| crystal | symmetry | system | method | remark | result |
|---|---|---|---|---|---|
| β-gallium oxide | - | Hᵢ-Zn_Ga complex, charge 0, on the Ga site with 4 O at 1.84 to 1.87 Å, atom: Zn with 4 O at 1.87 to 2.05 Å, part of the defect | PBEsol ΔSCF on r2SCAN geometries | such values missed their lab check, which had only other elements | core-level Zn 2p binding-energy shift (relative to Zn on Ga's site at charge -1) 0.83 eV |
| amorphous In-Ga-Zn-O (In:Ga:Zn = 2:1:1) | - | Zn atom (neighbours O at 1.83, 1.87, 1.96 and 2.31 Å; nearest metal Zn at 2.80 Å; 2.4 Å from the defect) at interstitial H (charge +1; as a hydroxyl; nearest metals Zn at 2.4 Å, Ga at 2.5 Å, In at 2.7 Å, Zn at 2.8 Å and Ga at 3.1 Å) | LAK ΔSCF on r2SCAN geometries | not checked against measurements; a learned potential made the glass; without the cell's charged background, about 0.2 eV higher per unit of positive charge | core-level Zn 2p binding-energy shift (relative to its element's mean in the defect-free film) 0.20 eV |
| low-density amorphous InGaZnO₄ (4.75 g/cm³) | - | Zn atom (neighbours O at 1.87, 1.90 and 1.95 Å; nearest metal Ga at 3.21 Å), quenched structure 4, no defects | LAK ΔSCF on r2SCAN geometries | not checked against measurements; a learned potential made the glass | core-level Zn 2p binding-energy shift (relative to its element's mean in the defect-free film) 0.43 eV |
| amorphous Ga-Zn mixed oxide with a molar Ga-to-Zn ratio of 1:5 | - | Zn atom (with a share of the trapped electrons; neighbours O at 1.95, 2.09 and 2.10 Å; nearest metal Zn at 2.46 Å; 3.05 Å from the defect) at interstitial H (charge -1; as a hydroxyl; nearest metals Zn at 2.5 Å, Zn at 2.6 Å, Zn at 2.7 Å, Zn at 3.0 Å and Zn at 3.0 Å) | LAK ΔSCF on r2SCAN geometries | not checked against measurements; a learned potential made the glass; it may ionize in a larger cell; metals trap two of the electrons, and in HSE06 such forms are almost never as stable as charge +1; without the cell's charged background, about 0.2 eV higher per unit of positive charge | core-level Zn 2p binding-energy shift (relative to its element's mean in the defect-free film) -0.90 eV |
| amorphous In-Zn mixed oxide with a molar In-to-Zn ratio of 1:5 | - | Zn atom (neighbours O at 1.92, 1.93, 1.93 and 1.99 Å; nearest metal Zn at 3.12 Å; 2.47 Å from the defect) at interstitial H (charge +1; as a hydroxyl; nearest metals Zn at 2.5 Å, Zn at 2.5 Å, Zn at 2.5 Å, Zn at 2.6 Å and Zn at 2.7 Å) | LAK ΔSCF on r2SCAN geometries | not checked against measurements; a learned potential made the glass; without the cell's charged background, about 0.2 eV higher per unit of positive charge | core-level Zn 2p binding-energy shift (relative to its element's mean in the defect-free film) -0.08 eV |
| wurtzite zinc oxide | - | point defect Oᵢ, charge 0, atom: Zn with 4 O at 1.93 to 1.97 Å, 1.9 Å from the defect | PBEsol ΔSCF on r2SCAN geometries | such values missed their lab check, which had only other elements | core-level Zn 2p binding-energy shift (relative to the perfect crystal) 0.04 eV |
| amorphous In-Ga-Zn-O (In:Ga:Zn = 1:1:2) | - | nearest metal to an H on metal at an O vacancy holding one H (charge -1; with two electrons trapped on metals) | LAK ΔSCF on r2SCAN geometries | not checked against measurements; a learned potential made the glass; without the cell's charged background, about 0.2 eV higher per unit of positive charge; most sites may ionize in a larger cell; most sites include a lasting rearrangement of the glass; most sites are probably less stable than at charge +1 | core-level Zn 2p binding-energy shift (relative to its element's mean in the defect-free film, mean over 7 sites where that is Zn) 0.16 eV; core-level Zn 2p binding-energy shift (relative to its element's mean in the defect-free film, lowest of 7 sites where that is Zn) -0.31 eV; core-level Zn 2p binding-energy shift (relative to its element's mean in the defect-free film, highest of 7 sites where that is Zn) 0.49 eV |
| amorphous In-Ga-Zn-O (In:Ga:Zn = 10:1:1) | - | Zn atom (neighbours O at 1.90, 1.96, 2.00, 2.14 and 2.46 Å; nearest metal In at 2.90 Å), quenched structure 1, no defects | r2SCAN ΔSCF | not checked against measurements; a learned potential made the glass | core-level Zn 2p binding-energy shift (relative to its element's mean in the defect-free film) -0.20 eV |
| amorphous In-Ga-Zn-O (In:Ga:Zn = 2:1:2) | - | Zn atom (neighbours O at 1.99, 2.03, 2.06, 2.12 and 2.18 Å; nearest metal Ga at 2.90 Å), quenched structure 1, no defects | HSE06 ΔSCF on r2SCAN geometries | not checked against measurements; a learned potential made the glass | core-level Zn 2p binding-energy shift (relative to its element's mean in the defect-free film) -0.22 eV |
| amorphous In-Ga-Zn oxide (In:Ga:Zn = 1:3:2) | - | Zn atom (with a share of the trapped electrons; neighbours O at 1.98, 1.99 and 2.02 Å; nearest metal Ga at 2.36 Å; 4.23 Å from the defect) at an O vacancy holding one H (charge -1; as H on metal; the missing O was bonded to 2 In, 1 Ga and 1 Zn; nearest metals Ga at 1.8 Å, In at 1.9 Å, Zn at 2.6 Å, In at 3.0 Å and Ga at 3.6 Å) | r2SCAN ΔSCF | not checked against measurements; a learned potential made the glass; it may ionize in a larger cell; metals trap two of the electrons, and in HSE06 such forms are almost never as stable as charge +1; without the cell's charged background, about 0.2 eV higher per unit of positive charge | core-level Zn 2p binding-energy shift (relative to its element's mean in the defect-free film) -0.83 eV |
| amorphous In-Ga-Zn-O (In:Ga:Zn = 1:1:4) | - | Zn atom (with a share of the trapped electrons; neighbours O at 1.99, 1.99 and 2.17 Å; nearest metal Ga at 2.51 Å; 1.54 Å from the defect) at an O vacancy (charge 0; the missing O was bonded to 1 Ga and 2 Zn; nearest metals Zn at 1.5 Å, Ga at 1.6 Å, Zn at 1.8 Å, Zn at 3.4 Å and In at 3.6 Å) | HSE06 ΔSCF on r2SCAN geometries | not checked against measurements; a learned potential made the glass | core-level Zn 2p binding-energy shift (relative to its element's mean in the defect-free film) 0.10 eV |
| amorphous In-Ga-Zn-O (In:Ga:Zn = 1:3:6) | - | Zn atom (neighbours O at 1.95, 2.03, 2.09, 2.09 and 2.21 Å; nearest metal Zn at 2.67 Å; 2.82 Å from the defect) at interstitial H (charge +1; as a hydroxyl; nearest metals Zn at 2.4 Å, Zn at 2.5 Å, Zn at 2.6 Å, Zn at 2.8 Å and Zn at 2.9 Å) | LAK ΔSCF on r2SCAN geometries | not checked against measurements; a learned potential made the glass; includes a lasting rearrangement of the glass; without the cell's charged background, about 0.2 eV higher per unit of positive charge | core-level Zn 2p binding-energy shift (relative to its element's mean in the defect-free film) -0.23 eV |
| amorphous In-Zn mixed oxide with a molar In-to-Zn ratio of 1:1 | - | Zn atom (neighbours O at 2.04, 2.04, 2.04, 2.08 and 2.15 Å; nearest metal In at 2.99 Å), quenched structure 3, no defects | HSE06 ΔSCF on r2SCAN geometries | not checked against measurements; a learned potential made the glass | core-level Zn 2p binding-energy shift (relative to its element's mean in the defect-free film) -0.08 eV |
| amorphous In-Ga-Zn oxide (In:Ga:Zn = 1:2:1) | - | Zn atom (neighbours O at 1.84, 1.88 and 1.90 Å; nearest metal Zn at 3.02 Å; 2.11 Å from the defect) at an O vacancy (charge +2; the missing O was bonded to 2 Ga and 1 Zn; nearest metals Zn at 2.1 Å, Ga at 2.7 Å, Ga at 2.9 Å, Ga at 3.3 Å and Ga at 3.3 Å) | LAK ΔSCF on r2SCAN geometries | not checked against measurements; a learned potential made the glass; includes a lasting rearrangement of the glass; without the cell's charged background, about 0.2 eV higher per unit of positive charge | core-level Zn 2p binding-energy shift (relative to its element's mean in the defect-free film) 0.37 eV |
| amorphous In-Ga-Zn-O (In:Ga:Zn = 3:1:1) | - | Zn atom (neighbours O at 2.00, 2.03 and 2.04 Å; H at 1.70 Å; nearest metal Zn at 3.08 Å; 1.7 Å from the defect) at an O vacancy holding two H (charge 0; as two H on metals; the missing O was bonded to 1 In and 3 Zn; nearest metals Zn at 1.9 Å, Zn at 2.1 Å, In at 2.1 Å, Zn at 2.8 Å and Zn at 3.3 Å) | HSE06 ΔSCF on r2SCAN geometries | not checked against measurements; a learned potential made the glass | core-level Zn 2p binding-energy shift (relative to its element's mean in the defect-free film) 0.28 eV |
| amorphous In-Ga-Zn-O (In:Ga:Zn = 2:2:1) | - | Zn atom (neighbours O at 1.91, 1.97, 2.00 and 2.07 Å; nearest metal Ga at 3.11 Å; 2.37 Å from the defect) at interstitial H (charge +1; as a hydroxyl; nearest metals Zn at 2.4 Å, Zn at 2.4 Å, In at 2.7 Å, In at 3.4 Å and Ga at 3.5 Å) | HSE06 ΔSCF on r2SCAN geometries | not checked against measurements; a learned potential made the glass; without the cell's charged background, about 0.2 eV higher per unit of positive charge | core-level Zn 2p binding-energy shift (relative to its element's mean in the defect-free film) 0.37 eV |
| amorphous In-Ga-Zn-O (In:Ga:Zn = 5:1:6) | - | Zn atom (with a share of the trapped electrons; neighbours O at 1.93, 2.00 and 2.07 Å; nearest metal In at 2.54 Å; 1.54 Å from the defect) at an O vacancy (charge 0; the missing O was bonded to 1 In and 3 Zn; nearest metals In at 1.5 Å, Zn at 1.5 Å, Zn at 2.4 Å, Zn at 2.9 Å and In at 3.5 Å) | LAK ΔSCF on r2SCAN geometries | not checked against measurements; a learned potential made the glass; it may ionize in a larger cell | core-level Zn 2p binding-energy shift (relative to its element's mean in the defect-free film) -0.28 eV |
| amorphous In-Zn oxide (In:Zn = 1:3) | - | Zn atom (neighbours O at 1.97, 1.98 and 2.01 Å; H at 1.67 Å; nearest metal Zn at 2.69 Å; 1.67 Å from the defect) at interstitial H (charge -1; as H on metal; nearest metals Zn at 1.7 Å, Zn at 1.7 Å, Zn at 2.6 Å, Zn at 2.6 Å and Zn at 2.7 Å) | HSE06 ΔSCF on r2SCAN geometries | not checked against measurements; a learned potential made the glass; usually not the lowest form at this charge; without the cell's charged background, about 0.2 eV higher per unit of positive charge | core-level Zn 2p binding-energy shift (relative to its element's mean in the defect-free film) 0.10 eV |
| diamond cubic Si | Fd-3m | Zn on Si's site next to interstitial Li, charge -1, atom: Zn with 4 Si at 2.30 to 2.40 Å and 1 Li at 2.33 Å, part of the defect | PBEsol ΔSCF on r2SCAN geometries | such values missed their lab check, which had only other elements; one k-point can split like atoms by about 0.3 eV | core-level Zn 2p binding-energy shift (relative to Zn on Si's site at charge -2) 0.53 eV |
| amorphous Al₂O₃/amorphous InGaZn₄O₇ heterostructure | - | Zn atom (bonded to 4 O at 1.94 to 2.05 Å; 2.8 Å into the amorphous InGaZn4O7 from the interface) in a stack | PBEsol ΔSCF on HSE06 geometries | atoms' shifts narrowly missed their lab check; one small model of the interface | core-level Zn 2p binding-energy shift (relative to the mean line inside the amorphous InGaZn4O7) 0.46 eV; initial-state part of the Zn 2p shift (relative to the mean line inside the amorphous InGaZn4O7) 0.41 eV; final-state (screening) part of the Zn 2p shift (relative to the mean line inside the amorphous InGaZn4O7) 0.05 eV |
| amorphous Ga-Zn mixed oxide with a molar Ga-to-Zn ratio of 2:1 | - | Zn atom (neighbours O at 1.89, 1.91, 2.05 and 2.05 Å; nearest metal Ga at 2.80 Å; 3.63 Å from the defect) at an O vacancy (charge +2; the missing O was bonded to 2 Ga and 2 Zn; nearest metals Ga at 1.8 Å, Zn at 2.3 Å, Zn at 2.6 Å, Ga at 2.6 Å and Zn at 3.0 Å) | LAK ΔSCF on r2SCAN geometries | not checked against measurements; a learned potential made the glass; includes a lasting rearrangement of the glass; without the cell's charged background, about 0.2 eV higher per unit of positive charge | core-level Zn 2p binding-energy shift (relative to its element's mean in the defect-free film) 0.55 eV |
| amorphous Ga-Zn mixed oxide with a molar Ga-to-Zn ratio of 1:2 | - | Zn atom (with a share of the trapped electrons; neighbours O at 2.00, 2.01 and 2.04 Å; nearest metal Ga at 2.36 Å; 4.55 Å from the defect) at interstitial H (charge -1; as a hydroxyl; nearest metals Ga at 2.3 Å, Ga at 2.5 Å, Ga at 2.6 Å, Zn at 3.1 Å and Zn at 3.1 Å) | r2SCAN ΔSCF | not checked against measurements; a learned potential made the glass; metals trap two of the electrons, and in HSE06 such forms are almost never as stable as charge +1; without the cell's charged background, about 0.2 eV higher per unit of positive charge | core-level Zn 2p binding-energy shift (relative to its element's mean in the defect-free film) -0.36 eV |
| amorphous In-Ga-Zn-O (In:Ga:Zn = 4:2:3) | - | Zn atom (with a share of the trapped electrons; neighbours O at 1.93, 1.95 and 2.08 Å; nearest metal Ga at 2.53 Å; 1.68 Å from the defect) at an O vacancy (charge 0; the missing O was bonded to 1 In, 1 Ga and 1 Zn; nearest metals Ga at 1.6 Å, Zn at 1.7 Å, In at 2.3 Å, In at 3.0 Å and Zn at 3.1 Å) | LAK ΔSCF on r2SCAN geometries | not checked against measurements; a learned potential made the glass | core-level Zn 2p binding-energy shift (relative to its element's mean in the defect-free film) -0.20 eV |
| amorphous HfO₂/amorphous In₃GaZn₂O₈ heterostructure | - | Zn atom (bonded to 3 O at 1.87 to 2.06 Å and 1 N at 1.94 Å; bonded to the added N; 1.3 Å into the amorphous In3GaZn2O8 from the interface) at N on O's site with added H (charge +2; 1.6 Å into the amorphous In3GaZn2O8 from the interface) in a stack | PBEsol ΔSCF on HSE06 geometries | atoms' shifts narrowly missed their lab check; one small model of the interface; includes a wider rearrangement of the stack; a lower structure may be missing | core-level Zn 2p binding-energy shift (relative to the mean line inside the amorphous In3GaZn2O8 without the defect) -0.13 eV; initial-state part of the Zn 2p shift (relative to the mean line inside the amorphous In3GaZn2O8 without the defect) 0.05 eV; final-state (screening) part of the Zn 2p shift (relative to the mean line inside the amorphous In3GaZn2O8 without the defect) -0.18 eV |